Calculations on Sc adatom on freestanding h-BN monolayer with a one-ring, six-atom pore, 6 rim atoms each bonded to one H (relaxed adsorption geometry) with r²SCAN+rVV10 yield a Bader charge of Sc of 0.81 e, a Hirshfeld moment of Sc of 0.97 μB, a net spin moment of 1 μB, a shortest Sc-H distance of 2.06 Å, a shortest Sc-N distance of 2.29 Å and a shortest Sc-B distance of 2.38 Å.
Calculations on Si-site Sc substitution at the I3 (T2) fault lying in the (0001) plane of silicon [P63/mmc, no. 194] (q = -1) with r²SCAN (VASP) yield a Bader charge of Sc (on the site nearest the fault plane) of 1.5 e, a shortest Sc-Si distance (on the site nearest the fault plane) of 2.590 Å, a displacement of Sc off its site (on the site nearest the fault plane) of 0.06 Å, a Bader charge of Sc (far from the fault) of 1.5 e, a shortest Sc-Si distance (far from the fault) of 2.594 Å and a displacement of Sc off its site (far from the fault) of 0.08 Å.
Calculations on Sc_Si at the (111) extrinsic stacking fault in silicon carbide [F-43m, no. 216] (q = -1) with r2SCAN meta-GGA yield a Bader charge of Sc (on the site nearest the fault plane) of 1.75 e, a distance from Sc to its nearest atom (on the site nearest the fault plane) of 2.107 Å, a Bader charge of Sc (far from the fault) of 1.73 e and a distance from Sc to its nearest atom (far from the fault) of 2.102 Å.
Calculations on Sc_Ga at the (10-10) IDB* inversion domain boundary in gallium nitride [P63mc, no. 186] (q = 0) with r2SCAN meta-GGA yield a Bader charge of Sc (on the site nearest the fault plane) of 1.90 e, a distance from Sc to its nearest atom (on the site nearest the fault plane) of 2.045 Å, a Bader charge of Sc (far from the fault) of 1.90 e, a distance from Sc to its nearest atom (far from the fault) of 2.053 Å and a relaxation volume (far from the fault) of 5.7 Å³.
With r²SCAN (VASP), we obtain for Sc substituting for Au at an intrinsic stacking fault (ISF) on (111) in gold [Fm-3m, no. 225] a Bader charge of Sc (on the site nearest the fault plane) of 1.7 e, a shortest Sc-Au distance (on the site nearest the fault plane) of 2.900 Å, a displacement of Sc off its site (on the site nearest the fault plane) of 0.01 Å, a Bader charge of Sc (far from the fault) of 1.7 e, a shortest Sc-Au distance (far from the fault) of 2.900 Å and a displacement of Sc off its site (far from the fault) of 0.00 Å.
Calculations on one Sc atom on suspended graphene with a hexa-vacancy comprising one hexagonal ring (relaxed adsorption geometry) with r²SCAN+rVV10 yield a Bader charge of Sc of 1.89 e, a Hirshfeld moment of Sc of 0.00 μB, a net spin moment of 0.01 μB and a shortest Sc-C distance of 2.28 Å.
Calculations on H in an interstitial position (H(i)) in bixbyite scandium oxide (charge +1, atom: Sc with 6 O at 2.06 to 2.20 Å and 1 H at 2.15 Å, 2.1 Å from the defect) with r2SCAN meta-GGA yield a Bader charge of Sc (ground state) of 2.05 e and a change in the Bader charge of Sc (from the perfect crystal) of -0.02 e.
Calculations on cleavage through a sheet of Sc on Al sites in the (111) plane of Al [Fm-3m] (3.63 Sc per nm² or 1 per 4 primitive cells of the plane, neutral cell, cut between atomic planes 2.30 Å apart, with Sc on the relaxed surface after cleaving) with r2SCAN meta-GGA yield a Bader charge of Sc of 1.28 e, a shortest Sc-Al distance of 2.821 Å and a height of Sc above the outermost host atom of 0.06 Å.
With r2SCAN meta-GGA, we obtain for Sc substituting for Al at the (110) antiphase boundary in IrAl [Pm-3m, no. 221] (displacement vector 1/2[1-11], after lateral displacement from the ideal structure) a Bader charge of Sc (on the site nearest the fault plane) of 1.59 e, a distance from Sc to its nearest atom (on the site nearest the fault plane) of 2.62 Å, a Bader charge of Sc (far from the fault) of 1.59 e, a distance from Sc to its nearest atom (far from the fault) of 2.649 Å and a relaxation volume (far from the fault) of 5.7 Å³.
With r²SCAN+rVV10, we obtain for single Sc atom on suspended single-layer 1H-WSe2 with one V_Se in the top face (at the site where it settles coming from above) a Bader charge of Sc of 1.39 e, a Hirshfeld moment of Sc of 0.32 μB, a net spin moment of 1 μB, a shortest Sc-W distance of 2.74 Å and a shortest Sc-Se distance of 2.93 Å.
With r2SCAN meta-GGA, we obtain for Sc on Ag's site at the top of the slip by 1/6[11-2] on (111) in Ag [Fm-3m] a Bader charge of Sc (on the site nearest the fault plane) of 1.60 e, a distance from Sc to its nearest atom (on the site nearest the fault plane) of 2.861 Å, a Bader charge of Sc (far from the fault) of 1.60 e, a distance from Sc to its nearest atom (far from the fault) of 2.916 Å and a relaxation volume (far from the fault) of 3.4 Å³.
Calculations on Sc substituting for In at the I2 intrinsic stacking fault on (0001) in indium nitride [P63mc, no. 186] (q = 0) with r2SCAN meta-GGA yield a Bader charge of Sc (on the site nearest the fault plane) of 1.91 e, a distance from Sc to its nearest atom (on the site nearest the fault plane) of 2.108 Å, a Bader charge of Sc (far from the fault) of 1.92 e, a distance from Sc to its nearest atom (far from the fault) of 2.108 Å and a relaxation volume (far from the fault) of -2.5 Å³.
With r2SCAN meta-GGA, we obtain for an extra Sc atom in amorphous Al2O3 (charge +3, mean over cells) (remark: a learned potential made the glass) a Bader charge of Sc (at the start of migration) of 2.12 e, a net spin moment (at the start of migration) of 0 μB, a distance from Sc to its nearest atom (at the start of migration) of 1.99 Å and a strain energy of the glass (at the start of migration) of 5.65 eV.
Calculations on brittle cleavage along a (10-10) sheet of Sc solutes occupying Al lattice sites in aluminum nitride [P63mc, no. 186] (wurtzite, 1.62 Sc atoms/nm² (1 per 4 primitive surface cells), charge-neutral supercell, cleaved across an interlayer spacing of 1.79 Å, both faces terminated by Al and N, Sc at the relaxed surface after cleavage) with r2SCAN meta-GGA yield a Bader charge of Sc of 1.86 e, a shortest Sc-N distance of 1.93 Å and a height of Sc above the outermost host atom of 0.28 Å.
With r2SCAN meta-GGA, we obtain for Sc_Cu at the unstable stacking fault along the 1/2[1-10] slip path on (110) in copper [Fm-3m, no. 225] a Bader charge of Sc (on the site nearest the fault plane) of 1.55 e, a distance from Sc to its nearest atom (on the site nearest the fault plane) of 2.459 Å, a Bader charge of Sc (far from the fault) of 1.51 e, a distance from Sc to its nearest atom (far from the fault) of 2.604 Å and a relaxation volume (far from the fault) of 9.2 Å³.
Calculations on Sc on Ir's site at the coherent twin boundary on (111) in Ir [Fm-3m] with r2SCAN meta-GGA yield a Bader charge of Sc (on the site nearest the fault plane) of 1.59 e, a distance from Sc to its nearest atom (on the site nearest the fault plane) of 2.734 Å, a Bader charge of Sc (far from the fault) of 1.60 e, a distance from Sc to its nearest atom (far from the fault) of 2.727 Å and a relaxation volume (far from the fault) of 3.0 Å³.